A neutral Sn antisite on the Si site (next to 1 Ge and 3 Sn) in monoclinic Sn3Ge5Si4 (Cm) (36-atom cell, chemical potentials of the pure elements) was studied in HSE06 hybrid DFT (remark: doubtful: it includes the strain energy of another functional's geometry), where its ΔEf equals 0.39 eV.
tetragonal Ca3MgAg2(101) (P4/mmm) (slab thickness = 10.4 Å) was studied in vdW-DF-cx (remark: doubtful: it includes the strain energy of another functional's geometry), where its surface energy γ equals 1.04 J m-2.
SrPdSn3 (I4mm) was studied in optB86b-vdW, where its electronic density of states near the Fermi level (within about 0.4 eV) equals 0.335 states/eV per atom.
A neutral vacant S site (next to 2 Co and 2 Cu) in rhombohedral Co3Cu3S8 (R-3m) (28-atom cell, chemical potentials of the pure elements) was studied in r2SCAN meta-GGA, where its ΔEf equals 1.36 eV.
Within r2SCAN meta-GGA, Ta at the Mo position (site 1 of 2) in triclinic Hg2Mo2O7 (P-1) (on 1 of 8 sublattice sites) is found to have an a-axis lattice constant of 7.100 Å, a unit-cell parameter b of 7.181 Å, a c-axis lattice parameter of 8.224 Å, a ⟨d⟩ from the doped site to its 4 NNs of 1.911 Å and a ΔV/V (per-atom volumes) of -1.265 %.
Within DFT (PBEsol), tetragonal Nb2RuSi2(100) (P4/mbm) (slab thickness = 12.1 Å) is found to have a work function Φ of 4.37 eV.
WPd9Zn2 (P4/mmm) was studied in r2SCAN meta-GGA, where its a-axis lattice constant equals 3.875 Å and its c-axis lattice parameter equals 11.72 Å.
Within PET-OMat-S (machine-learned potential), UReB4 (Cmmm) is found to have a volume of 10.3 A^3/atom.
Within DFT (PBEsol), corundum-type vanadium trioxide(11-20) (R-3c) (slab thickness = 9.5 Å) is found to have an electronic density of states near the Fermi level (within about 0.2 eV) of 0.509 states/eV per atom, a spin polarisation in the vicinity of the Fermi level of 34.22 % and a largest atomic spin magnetic moment of 1.008 μB.
hexagonal CaCuBi(10-10) (P63mc) (slab thickness = 11.9 Å) was studied in MACE-MPA-0 (machine-learned potential), where its surface energy γ equals 0.68 J m-2.
Within HSE06 hybrid DFT, P at the C position (next to 1 Nb and 3 Ta) in trigonal Ta2NbSiC4 (P3m1) (on 1 of 16 sublattice sites) is found to have an electronic density of states near the Fermi level (within about 0.4 eV) of 0.288 states/eV per atom.
Within r2SCAN meta-GGA, cubic Rb2NbCl6(111) (Fm-3m) (slab thickness = 17.2 Å) is found to have an electronic density of states near the Fermi level (within about 0.2 eV) of 1.238 states/eV per atom.
Within DFT (PBEsol), Nb3VCr2Co2 (I4mm) is found to have an E_f of -0.03 eV/atom.
Within HSE06 hybrid DFT, orthorhombic Cu2SnSSe2(110) (Cmc21) (slab thickness = 11.8 Å) is found to have a calculated bandgap of 0.97 eV.
Within r2SCAN meta-GGA, Y substituting for Mo in MoP (P3m1) (1 in 18) is found to have a substitutional energy of 0.39 eV.
monoclinic Ca2Ni3O8 (C2/m) was studied in r2SCAN meta-GGA, where its E_f equals -1.71 eV/atom.
Within DFT (PBEsol), As at the Te position in zinc-blende magnesium telluride (on 1 of 16 sublattice sites) is found to have a substitutional energy of 2.10 eV.
Within HSE06 hybrid DFT, a sheet of CaSn2Br6 (C2/m) (3 layers) is found to have a calculated smallest valence-to-conduction band gap at the same k-point of 3.264 eV.
Within DFT (PBEsol), a neutral Pd vacancy in CaPdO3 (P6322) (30-atom cell) (remark: doubtful) is found to have a net magnetic moment of the simulation cell (spin only) of 0.420 μB and a largest atomic spin magnetic moment of 0.050 μB.
Ti substituting for V (13-fold site) in a sheet of V3S2 (16.7% Ti) was studied in r2SCAN meta-GGA (remark: doubtful), where its work function Φ equals 4.29 eV.
cubic Cu7In (Fm-3m) was studied in vdW-DF2, where its electronic density of states near the Fermi level (within about 0.4 eV) equals 0.295 states/eV per atom.
Within r2SCAN+D3(BJ)-ATM, tetragonal Na2CdTiO4 (I-4) is found to have an E_f of -2.27 eV/atom.
A (110) film of Nb2IrPd (about 8 Å thick, with V for the outermost Nb) was studied in vdW-DF2, where its work function Φ equals 4.16 eV.
The (100) surface of MgHfZn (P4/nmm) (4.8 Å film) was studied in rev-vdW-DF2, where its work function Φ equals 3.65 eV.
Within r2SCAN meta-GGA, Ca3PdGa3Sn2 (P-62m) is found to have a volume of 22.8 A^3/atom.
tetragonal Sc2RuPd(110) (P4/mmm) (slab thickness = 4.6 Å) was studied in DFT (PBEsol), where its surface energy γ equals 1.72 J m-2.
Within HSE06 hybrid DFT, rhombohedral LaTlSeTe(11-20) (R3m) (slab thickness = 11.2 Å) is found to have a valence band maximum below the vacuum level of 4.54 eV.
Within HSE06 hybrid DFT, the (010) surface of BeCuGaSe3 (Cm) (7.7 Å film) is found to have a calculated bandgap of 2.63 eV.
The (11-20) surface of ZrTa2NbN4 (P-6m2) (4.5 Å film) was studied in HISS, where its calculated bandgap equals 0.00 eV.
Cd3Zn5Se4Te4 (Cm) was studied in HSE12, where its calculated largest energy gap near the Fermi level equals 1.204 eV and its calculated energy gap between occupied and unoccupied states equals 1.204 eV.
Within HSE12s, tetragonal MgCu2Zn4(101) (I4/mmm) (slab thickness = 7.7 Å) is found to have a work function Φ of 4.30 eV.
monoclinic Mg2Ge2SeS2Te3 (Cm) was studied in r2SCAN meta-GGA, where its ρ_calc equals 4.391 g/cm³, its average nearest-neighbor distance equals 2.533 Å, its a-axis lattice constant equals 16.78 Å, its unit-cell parameter b equals 4.019 Å, its c-axis lattice parameter equals 8.104 Å and its conventional-cell β equals 95.04 °.